Simulation summary

When Zn2GeSeS3 (Cm) is calculated with r2SCAN+SOC (remark: doubtful), the hole conductivity effective mass (directional harmonic mean) is 0.595 m₀.
When ScAgS2 (C2, no. 5) is calculated with DFT (PBEsol), the polycrystalline shear wave velocity is 2.243 km s⁻¹ and the Debye temperature (elastic) is 282.1 K.
We ran WC on Ag2Cu (P4/nmm) and found that its wavenumber of the lowest-lying optical phonon at the Brillouin zone centre (negative if imaginary) is 73.94 cm⁻¹.
We ran HSE06+D3(BJ) on Ge3S5Se (Cm, no. 8) and found that its theoretical direct band gap is 1.019 eV and its hole conductivity effective mass (directional harmonic mean) is 0.452 m₀.
We ran rVV10 on Pb2ZnO2Br2 (C2/m, no. 12) and found that its K_0 is 43 GPa.
When Hf2In2N (R-3m) (at 4 GPa) is calculated with DFT (r2SCAN), the a is 3.213 Å, the c is 30.33 Å, the ρ is 11.04 g/cc, the mean NN distance is 2.459 Å, the smallest first-neighbour distance of nitrogen is 2.235 Å and the d_max from N to its first coordination shell is 2.235 Å.
When HfPtSi (F-43m, no. 216) (at 10 GPa) is calculated with DFT (PBEsol), the wavenumber of the lowest-lying optical phonon at the Brillouin zone centre (negative if imaginary) is 202.8 cm⁻¹, the directionally averaged lattice thermal conductivity κ_L at room temperature is 40.69 W m-1 K-1 and the κ_l,avg (300 K, no isotope scattering) is 42.12 W m-1 K-1.
When GaAlB2N4 (Amm2, no. 38) (-0.75% biaxial strain in the (001) plane) is calculated with PET-OMat-S (machine-learned potential) (remark: without LO-TO splitting), the highest optical phonon frequency at Γ is 928 cm⁻¹.
When Rb4SSe (P4/mmm, no. 123) (+1% biaxial strain in the (001) plane) is calculated with DFT (r2SCAN), the theoretical energy band gap is 2.21 eV.
We ran r2SCAN+D3(BJ) on SiBr4 (I-42m, no. 121) (at 2 GPa) and found that its theoretical direct band gap is 4.539 eV.
When Ti3ZnCo2 (P4/mmm, no. 123) is calculated with PET-OMat-S (machine-learned potential), the K_0 is 138 GPa.
We ran hybrid DFT (HSE06) on Pt4GaSi (P4/mmm) (remark: without LO-TO splitting) and found that its highest optical phonon frequency at Γ is 374 cm⁻¹.
When MnP-type RhAs is calculated with DFT (r2SCAN), the average DOS within approximately ±0.4 eV of the Fermi level is 0.442 states/eV per atom.
When BaGe2O5 (P-1) is calculated with hybrid DFT (HSE06), the theoretical energy band gap is 4.07 eV.
When Sc3Ru2Au (Cmmm, no. 65) is calculated with DFT (PBEsol), the wavenumber of the lowest-lying optical phonon at the Brillouin zone centre (negative if imaginary) is 89.27 cm⁻¹, the EPC constant λ is 0.095 and the 300 K electron mean free path is 32.95 nm.
We ran PET-OMat-S (machine-learned potential) on Al3PAs2 (Imm2, no. 44) (-1.5% biaxial strain in the (001) plane) and found that its ΔE vs. the undeformed cell is 3.644 meV atom⁻¹ and its ⟨σ_∥⟩ (tension positive) is -1.744 GPa.